InGaZnO₄ (amorphous, low density, 5.53 g/cm³), Ga atom (neighbours O at 1.82, 1.83, 1.85 and 1.87 Å; nearest metal Ga at 2.89 Å), no defects, quench #8 | HSE06 ΔSCF on r²SCAN geometries (remark: not checked against measurements; a learned potential made the glass) | Ga 2p core-level binding energy shift relative to the Ga average in the defect-free film 0.24 eV